NaZnSO4F (C2/c), P substituting for O (site 2 of 2), 1 in 16 by r2SCAN0 => calculated widest gap near the Fermi level 3.572 eV, calculated gap between filled and empty levels 3.572 eV, net spin moment of the cell 1 μB, largest spin moment on one atom 0.408 μB
Ag5In4 (P-1), (010) surface, 9.1 Å film by HSE06 => density of states within about 0.2 eV of the Fermi level 0.313 states/eV per atom